{"compound": "Sn5In4 (010) surface", "space_group": "C2/m", "system": "9.6 Å film", "method": "r2SCAN", "surface formation energy [J/m^2]": 0.37}